Simulation summary

With PBEsol, we obtain for the (010) surface of MnP-type PtGe (Pnma) (3.7 Å film) an avg. NN distance rNN of 2.532 Å, a film thickness measured between the outermost atomic centers of 2.851 Å and a minimum distance between any two atoms of 2.532 Å.
With PBEsol, we obtain for the CoFe(100) surface (Cmmm, no. 65) (6.9 Å thick layer) an avg. NN distance rNN of 2.363 Å, a film thickness measured between the outermost atomic centers of 5.504 Å and a minimum distance between any two atoms of 2.339 Å.
With r2SCAN, we obtain for the CaCuP(11-20) surface (P6_3/mmc, no. 194) (8.0 Å thick layer) an avg. NN distance rNN of 2.446 Å, a film thickness measured between the outermost atomic centers of 5.983 Å and a minimum distance between any two atoms of 2.211 Å.
Calculations on the NiAs-type SnCu(10-10) surface (P6_3/mmc, no. 194) (3.6 Å thick layer) with PBE yield an avg. NN distance rNN of 2.576 Å, a film thickness measured between the outermost atomic centers of 1.830 Å and a minimum distance between any two atoms of 2.536 Å.
Calculations on the Li3Ga2(11-20) surface (R-3m, no. 166) (8.7 Å thick layer) with PBEsol yield an avg. NN distance rNN of 2.636 Å, a film thickness measured between the outermost atomic centers of 7.155 Å and a minimum distance between any two atoms of 2.537 Å.
With PBE, we obtain for the Co2Cu(100) surface (I4/mmm, no. 139) (3.8 Å thick layer) an avg. NN distance rNN of 2.350 Å, a film thickness measured between the outermost atomic centers of 2.765 Å and a minimum distance between any two atoms of 2.220 Å.
With PBE+D3(BJ), we obtain for an ultrathin sheet of ZrTiAs2Br2 (P2/m, no. 10) (layer count 1) an avg. NN distance rNN of 2.586 Å, an out-of-plane distance between the outermost atoms of 3.397 Å, a lattice parameter a of 3.520 Å and a lattice parameter b of 6.359 Å.
With r2SCAN, we obtain for the B2 KCl(110) surface (Pm-3m, no. 221) (15.9 Å thick layer) an avg. NN distance rNN of 3.244 Å, a film thickness measured between the outermost atomic centers of 13.36 Å and a minimum distance between any two atoms of 3.213 Å.
Calculations on the SrFe2As2(100) surface (I4/mmm, no. 139) (6.0 Å thick layer) with PBE yield an avg. NN distance rNN of 2.514 Å, a film thickness measured between the outermost atomic centers of 4.400 Å and a minimum distance between any two atoms of 2.301 Å.
With PBEsol, we obtain for the TiVSi4(110) surface (F222, no. 22) (8.1 Å thick layer) an avg. NN distance rNN of 2.454 Å, a film thickness measured between the outermost atomic centers of 7.033 Å and a minimum distance between any two atoms of 2.399 Å.
With PBEsol, we obtain for the Hf2Au(001) surface (I4/mmm, no. 139) (17.3 Å thick layer) an avg. NN distance rNN of 2.920 Å, a film thickness measured between the outermost atomic centers of 15.10 Å and a minimum distance between any two atoms of 2.909 Å.
With PBE, we obtain for the PbCdTe2(11-20) surface (R-3m, no. 166) (4.5 Å thick layer) an avg. NN distance rNN of 2.860 Å, a film thickness measured between the outermost atomic centers of 2.484 Å and a minimum distance between any two atoms of 2.811 Å.
Calculations on the hexagonal close-packed Rh(0001) surface (8.8 Å thick layer) with PBE yield an avg. NN distance rNN of 2.682 Å, a film thickness measured between the outermost atomic centers of 6.518 Å and a minimum distance between any two atoms of 2.682 Å.
Calculations on a (110) surface slab of LiCl (approx. thickness 7 Å, Cu instead of the outermost Li) with PBEsol yield an avg. NN distance rNN of 2.296 Å, an out-of-plane distance between the outermost atoms of 5.626 Å and a nearest-neighbour distance from a substitution site to the rest of the slab of 2.259 Å.
Calculations on a sheet of rhombohedral Bi2Te3 (R-3m) (1 layer) with r²SCAN+D3(BJ) yield an avg. NN distance rNN of 3.095 Å, an out-of-plane distance between the outermost atoms of 7.552 Å and a lattice parameter a of 4.373 Å.
With PBEsol, we obtain for a sheet of Zr4S4Te3Se an avg. NN distance rNN of 2.633 Å, an average distance from Se to its 3 nearest neighbors of 2.687 Å and an average distance from Te to its 3 nearest neighbors of 2.912 Å.